First-principles data

optB88-vdW predicts that a (11-20) slab of SrGa5 (P6/mmm) (9.1 Å film) (remark: doubtful) has an electronic DOS in a window of about ±0.2 eV centered on the Fermi energy of 0.532 states/eV per atom.